{"compound": "MgZnSe2", "space_group": "R-3m", "system": "-1% biaxial strain in the (0001) plane", "method": "TASK", "computed smallest direct gap [eV]": 2.202}
{"compound": "Ni4Pt3PdGe2Si2", "space_group": "I4mm", "method": "r2SCAN+rVV10", "volume [Å³/atom]": 13.0}
{"compound": "Ga4InP3Sb2", "space_group": "R3m", "method": "PBEsol", "volume [Å³/atom]": 24.4}
{"compound": "HfLaAs", "space_group": "P4/nmm", "method": "HSE06", "elastic constant C33 [GPa]": 143.6, "elastic constant C44 [GPa]": 36.07, "Poisson's ratio (Hill average)": 0.288, "longitudinal speed of sound in a polycrystal [km/s]": 3.983, "transverse speed of sound in a polycrystal [km/s]": 2.173, "elastic Debye temperature [K]": 248.7}
{"compound": "PdTa", "space_group": "P4/nmm", "system": "-0.8% uniaxial strain parallel to [100]", "method": "EAM (force field)", "energy relative to the unstrained cell [meV/atom]": 0.180, "uniaxial stress, positive in tension [GPa]": -0.424}
{"compound": "NiVBaAs2", "space_group": "I-4m2", "method": "r2SCAN", "remark": "without LO-TO splitting", "highest zone-center phonon frequency [cm-1]": 311}
{"compound": "PbMgCs2Se4", "space_group": "I-42m", "method": "r2SCAN+rVV10", "hole mass (harmonic mean over directions) [m_e]": 0.635}
{"compound": "SnZrHf2Se8", "space_group": "P3m1", "method": "HSE06+D3(BJ)", "computed smallest direct gap [eV]": 1.724}
{"compound": "Sn3S3Se2Te", "space_group": "R3", "method": "SCAN+rVV10", "mean electron effective mass [m_e]": 0.34}
{"compound": "BiRb2IO6", "space_group": "Fm-3m", "method": "PBEsol", "remark": "without LO-TO splitting", "highest zone-center phonon frequency [cm-1]": 658}
{"compound": "GaAl3Ba2O8", "space_group": "P1", "method": "MACE-MPA-0 (machine-learned potential)", "transverse speed of sound in a polycrystal [km/s]": 3.085, "elastic Debye temperature [K]": 408.8}
{"compound": "AgYS2", "space_group": "I41/amd", "method": "optB88-vdW", "lowest optical phonon at the zone centre (negative if imaginary) [cm⁻¹]": -38.18}
{"compound": "InCaN", "space_group": "P4/nmm", "method": "r2SCAN+rVV10", "density of states within about 0.2 eV of the Fermi level [states/eV per atom]": 0.115}
{"compound": "MgCa4Te5", "space_group": "Immm", "system": "+1% equibiaxial strain in (001)", "method": "r2SCAN", "remark": "without LO-TO splitting", "highest zone-center phonon frequency [cm-1]": 213}
{"compound": "VSc2C2", "space_group": "C2/c", "method": "optB86b-vdW", "computed band gap [eV]": 0.00}
{"compound": "Lu2AuZn", "space_group": "Pm", "method": "PBEsol", "density of states within about 0.2 eV of the Fermi level [states/eV per atom]": 0.559, "mean Fermi velocity [10⁵ m/s]": 3.557, "Drude plasma energy (mean over directions) [eV]": 3.402, "resistivity times mean free path, ρλ (mean over directions) [10⁻¹⁶ Ω m²]": 18.84}
{"compound": "γ-MoC", "space_group": "P-6m2", "system": "+2% biaxial strain in the (0001) plane", "method": "PBEsol", "volume [Å³/atom]": 10.5}
{"compound": "HgZn2Se3", "space_group": "I212121", "method": "OFR2", "density of states within about 0.4 eV of the Fermi level [states/eV per atom]": 0.066}
{"compound": "ZnHg2MgTe4", "space_group": "P-4m2", "method": "r2SCAN", "hole mass (harmonic mean over directions) [m_e]": 0.162}
{"compound": "MgZnRh2", "space_group": "P4/mmm", "method": "MACE-MPA-0 (machine-learned potential)", "formation energy [eV/atom]": -0.44}
{"compound": "GaMo6Ti", "space_group": "Amm2", "method": "PBEsol", "shear modulus (Hill average) [GPa]": 93.48, "Young's modulus (Hill average) [GPa]": 247.0, "Poisson's ratio (Hill average)": 0.321, "longitudinal speed of sound in a polycrystal [km/s]": 6.128, "transverse speed of sound in a polycrystal [km/s]": 3.146, "elastic Debye temperature [K]": 423.2}
{"compound": "B3AlP3As", "space_group": "Amm2", "method": "HSE06", "computed band gap [eV]": 0.50}
{"compound": "RhLiS2", "space_group": "P-3m1", "method": "PET-OMat-S (machine-learned potential)", "formation energy [eV/atom]": -0.83}
{"compound": "SnNi3", "space_group": "P63/mmc", "system": "+1.6% equibiaxial strain in (10-10)", "method": "r2SCAN", "lowest optical phonon at the zone centre (negative if imaginary) [cm⁻¹]": 99.88}